* rutile SnO2 in P42/mnm, Bi on Sn's site, charge 0, spin 1/2, about D2h symmetry, nucleus: Bi with 6 O at 2.16 to 2.18 Å, part of the defect and with the most spin: DD-PBE0 on HSE06 geometries (remark: the isotropic part lacks core polarization) isotropic ²⁰⁹Bi hyperfine coupling a 29934 MHz, b for ²⁰⁹Bi (A∥ = a + 2b) -7.60 MHz
* gaseous MoBr5, name: molybdenum pentabromide: G0W0@ωB97X-D3(BJ)//ωB97X-D3(BJ) (remark: not checked against measurements) binding energy of occupied level 7, counted from the highest, with levels of like energy grouped 11.8 eV, binding energy of occupied level 8, counted from the highest, with levels of like energy grouped 12.2 eV, binding energy of occupied level 9, counted from the highest, with levels of like energy grouped 12.7 eV, binding energy of occupied level 10, counted from the highest, with levels of like energy grouped 13.1 eV, binding energy of occupied level 11, counted from the highest, with levels of like energy grouped 13.1 eV, binding energy of occupied level 12, counted from the highest, with levels of like energy grouped 13.3 eV